Calculated properties

DFT-r2SCAN predicts that Pb2NbIrO6 in Fm-3m, No. 225 has a wavenumber of the lowest-lying optical phonon at the Brillouin zone centre (negative if imaginary) of -138.8 cm^-1.
DFT-PBEsol predicts that KAuTeSe2 in C2/c, No. 15 has a wavenumber of the lowest-lying optical phonon at the Brillouin zone centre (negative if imaginary) of 28.78 cm^-1.
SevenNet-0 (machine-learned potential) predicts that MnInAsSe in R3m, No. 160 (remark: not the ground state) has a wavenumber of the lowest-lying optical phonon at the Brillouin zone centre (negative if imaginary) of 47.66 cm^-1.
PET-OMat-S (machine-learned potential) predicts that Mn2Co3Al in Cmmm, No. 65 has a wavenumber of the lowest-lying optical phonon at the Brillouin zone centre (negative if imaginary) of 131.5 cm^-1.
MACE-MPA-0 (machine-learned potential) predicts that ScAuGa in P-6m2, No. 187 has a wavenumber of the lowest-lying optical phonon at the Brillouin zone centre (negative if imaginary) of 72.05 cm^-1.
DFT-PBEsol predicts that Ba2TeSe2 in I4/mmm has a wavenumber of the lowest-lying optical phonon at the Brillouin zone centre (negative if imaginary) of 23.67 cm^-1.
MACE-MPA-0 (machine-learned potential) predicts that C15 ZrCo2 in Fd-3m has a wavenumber of the lowest-lying optical phonon at the Brillouin zone centre (negative if imaginary) of 104.9 cm^-1.
MACE-MPA-0 (machine-learned potential) predicts that Cd6S3Se2Te in R3m, No. 160 has a wavenumber of the lowest-lying optical phonon at the Brillouin zone centre (negative if imaginary) of 20.63 cm^-1.
r2SCAN+D3(BJ) gives C14H14N4O6 in P-1 (-1.5% uniaxial strain along [100]) a wavenumber of the lowest-lying optical phonon at the Brillouin zone centre (negative if imaginary) of 46.18 cm^-1.
MACE-MPA-0 (machine-learned potential) predicts that Sc3ZnS in Cmcm has a wavenumber of the lowest-lying optical phonon at the Brillouin zone centre (negative if imaginary) of 71.78 cm^-1.
DFT-HSE06 predicts that Hf3PdNi2 in P4/mmm has a wavenumber of the lowest-lying optical phonon at the Brillouin zone centre (negative if imaginary) of 38.71 cm^-1.
PET-OMat-S (machine-learned potential) gives Gd3Co2Zn in P4/mmm, No. 123 a wavenumber of the lowest-lying optical phonon at the Brillouin zone centre (negative if imaginary) of 43.40 cm^-1.
r2SCAN+D3(BJ) gives C5H5N3O in P-1 (at 2 GPa) a wavenumber of the lowest-lying optical phonon at the Brillouin zone centre (negative if imaginary) of 59.62 cm^-1.
DFT-PBEsol predicts that V7Ir in Im-3m, No. 229 has a wavenumber of the lowest-lying optical phonon at the Brillouin zone centre (negative if imaginary) of 174.1 cm^-1.
MACE-MPA-0 (machine-learned potential) gives Fe5Ni6Ga in C2/m, No. 12 a wavenumber of the lowest-lying optical phonon at the Brillouin zone centre (negative if imaginary) of 107.6 cm^-1.
PET-OMat-S (machine-learned potential) predicts that SrNiPt3S5O3 in Cm, No. 8 has a wavenumber of the lowest-lying optical phonon at the Brillouin zone centre (negative if imaginary) of 68.70 cm^-1.
DFT-PBEsol gives GaAl2PAs2 in Imm2, No. 44 (-2% equibiaxial strain in (100)) a wavenumber of the lowest-lying optical phonon at the Brillouin zone centre (negative if imaginary) of 87.56 cm^-1, a mean electronic dielectric constant ε∞ of 9.993 and a direction-averaged n(0) of 3.161.
MACE-MPA-0 (machine-learned potential) gives KAlHfTiO6 in F-43m, No. 216 a wavenumber of the lowest-lying optical phonon at the Brillouin zone centre (negative if imaginary) of -288.5 cm^-1.
PET-MAD-S 1.6 (machine-learned potential) gives BaSrSc2F10 in C2, No. 5 a wavenumber of the lowest-lying optical phonon at the Brillouin zone centre (negative if imaginary) of 34.12 cm^-1.
HSE06+D3(BJ) predicts that YTaS4 in P2/m has a wavenumber of the lowest-lying optical phonon at the Brillouin zone centre (negative if imaginary) of -115.5 cm^-1.
HSEsol predicts that LaP2 in Fm-3m has a wavenumber of the lowest-lying optical phonon at the Brillouin zone centre (negative if imaginary) of 194.1 cm^-1.
DFT-r2SCAN predicts that Au2NiSn in P4/mmm, No. 123 has a wavenumber of the lowest-lying optical phonon at the Brillouin zone centre (negative if imaginary) of 41.74 cm^-1.
PET-OMAD-S (machine-learned potential) gives Li2InBS4 in I-4, No. 82 a wavenumber of the lowest-lying optical phonon at the Brillouin zone centre (negative if imaginary) of 105.4 cm^-1.
DFT-r2SCAN gives Ti8Re in I4/mmm, No. 139 a wavenumber of the lowest-lying optical phonon at the Brillouin zone centre (negative if imaginary) of -109.0 cm^-1.